DFT results

Within rev-vdW-DF2, the band of the O-H stretch of weakly hydrogen-bonded OH bonded to Si (4 modes per cell) at the reacting site before the step O-MoOCl3* + H → O-MoOCl2* + HCl (earlier: MoOCl4 binds at O-H and loses Cl as HCl) on hydroxylated (101) face of α-cristobalite SiO2 with 4.9 OH nm⁻² present as single silanols (supercell cross-section 1.6 nm²) (remark: not checked against measurements) is found to have an infrared intensity (per cell, field normal to the surface) of 100 km/mol. The band of the rock of SiH2 bonded to C and Si (mixed with the motion of the slab's own bonds; one mode per cell) at the reacting site after the step SiH3CH3(g) → SiH2CH3* + H* (at the two atoms of one dimer (bare Si and bare Si)) on clean Si(001)-(2×1) surface (supercell cross-section 2.4 nm²) was studied in r²SCAN+rVV10 (remark: not checked against measurements; the product may have lower forms), where its infrared intensity (per cell, field normal to the surface) equals 0.3 km/mol. Within rev-vdW-DF2, the band of the umbrella of CH3 bonded to C (2 modes per cell) at the reacting site before the step O-AlMe(OiPr)* + H2O → O-Al(OH)(OiPr)* + CH4 (earlier: AlMe2(OiPr) monomer binds at O-H and loses Me as CH4) on a-InGaZnO4 with 6.9 surface OH sites per nm² (supercell cross-section 1.2 nm²) (remark: not checked against measurements; one small patch, and a learned potential made the glass) is found to have an infrared intensity (per cell, field normal to the surface) of 4.7 km/mol.